Al(N(CH$_3$)$_2$)Cl$_2$(ads) on Ni$_2$Al$_3$(10$\bar{1}$1) with outermost Al layer; detailed balance with unit sticking on r2SCAN+rVV10//rev-vdW-DF2 (remark: the same calculation in rev-vdW-DF2 missed its lab check on binding energies); common logarithm of the desorption rate coefficient k$_{des}$ in s⁻¹ at 200 °C -13.3; common logarithm of the desorption rate coefficient k$_{des}$ in s⁻¹ at 300 °C -7.8; common logarithm of the desorption rate coefficient k$_{des}$ in s⁻¹ at 400 °C -4.0
Al(CH3)2F adsorbed on Al-terminated D023-ZrAl3(110); detailed balance with unit sticking on optB88-vdW//rev-vdW-DF2 (remark: the same calculation in rev-vdW-DF2 missed its lab check on binding energies; some starts fell apart, so it may be short-lived); common logarithm of the desorption rate coefficient k$_{des}$ in s⁻¹ at 200 °C 2.8; common logarithm of the desorption rate coefficient k$_{des}$ in s⁻¹ at 300 °C 5.4; common logarithm of the desorption rate coefficient k$_{des}$ in s⁻¹ at 400 °C 7.2